Simulation summary

Crystal & System & Functional & Remark & Initial-state chemical shift of the Ga 1s binding energy from its mean in the defect-free film [eV] & Initial-state contribution to the Ga 1s binding energy shift, referenced to the same atom with no defect present [eV] \\
\hline
amorphous InGaZnO4 & Ga atom (with a share of the trapped electrons; neighbours O at 1.88, 1.88, 1.90, 2.07 and 2.09 Å; nearest metal In at 2.93 Å; 2.24 Å from the defect) at an O vacancy (charge 0; the missing O was bonded to 3 In and 1 Ga; nearest metals In at 1.7 Å, In at 2.2 Å, Ga at 2.2 Å, In at 2.3 Å and Ga at 3.5 Å) & r2SCAN meta-GGA & not checked against measurements; a learned potential made the glass; it may ionize in a larger cell; with the core hole its sign may differ & -0.02 & 0.25 \\